Within PBE0, Ba16Hf7RuO32 (space group P4/mmm) (remark: the magnetic order is undecided) is found to have a magnetization M of 0.04 μB per atom.